crystal & system & theory & energy of the highest occupied molecular orbital [eV] & E(LUMO) (may correspond to a diffuse state) [eV] & ΔG_solv (implicit solvent) [kJ mol⁻¹] & dipole moment in the center-of-mass frame [D] \\
\hline
aqueous [Hf(C2H2O3)(OH)4]²⁻ & distorted octahedral, singlet, ligand bound by 1 alcohol O and 1 carboxyl O; ligand, in any protonation state: glycolate & ωB97M-V/SMD//B3LYP-D4 with no outer waters & -9.320 & 0.910 & -847.7 & 5.87 \\